Computed values

compound, space group, theory, mean imaginary part of the interband dielectric function from 800 to 2500 nm
Ag2IrO5, C2/c, DFT (r2SCAN), 32
InTiZnZr, "P4mm, #99", DFT (r2SCAN), 34
Ge2LaRhZn, "I-4m2, #119", DFT (r2SCAN), 28
RbRhIrSb2, I-4m2, r2SCAN+rVV10, 8.0
Cu2Ge4Ir2La3, "Immm, #71", DFT (r2SCAN), 21
RuAl4, Cm, DFT (r2SCAN), 32
Ti5C4O, C2/m, DFT (r2SCAN), 12
InPaRu, "C2/m, #12", DFT (r2SCAN), 32
ScNb2Ru5B2, Cmmm, DFT (r2SCAN), 18
Au2Zn2Zr, "Cmcm, #63", DFT (r2SCAN), 36
Ag4Au, C2/m, DFT (r2SCAN), 16
CS4Sc5, "I4/mmm, #139", DFT (r2SCAN), 3.8
Al2FePt, "P4/mmm, #123", DFT (r2SCAN), 13
Ni5SnB, P4/mmm, DFT (r2SCAN), 45
In2PdSiSr, "I4mm, #107", DFT (r2SCAN), 12
BaCaGe2Ru2, "P4mm, #99", DFT (r2SCAN), 22